Calculated properties

## monoclinic BiTeS [C2/m]
DFT-PBEsol results
remark: doubtful: the k-mesh, or the interpolation on it, may be too coarse
formation enthalpy: -0.2 eV per atom

## Sr3AuIn3Ge2 [P-62m]
r2SCAN+SOC results
remark: doubtful: it includes the strain energy of another functional's geometry
formation enthalpy: -0.7 eV per atom